DFT results

When a Si vacancy near the SiO2/Si0.75Ge0.25(001) interface (Si0.75Ge0.25 strained to Si) (3.3 Å into the Si0.75Ge0.25 from interface 2, at a site bonded to 1 Ge + 3 Si) is calculated with hybrid DFT (HSE06) (remark: one site in one model; one charge is only metastable; the defect moves or rebonds away from this site; a nearby site is lower; a lower state of another sort isn't counted; not converged with the cell's size; this method missed its lab check), the Et − Ev (+2/0), Si0.75Ge0.25 is -0.14 eV, the depth of the (+2/0) level below the Si0.75Ge0.25 conduction band minimum is 1.05 eV, the defect level (+2/0) above EV of a-SiO2 is 4.26 eV and the CTL (+2/0) depth below the a-SiO2 CBM is 3.21 eV.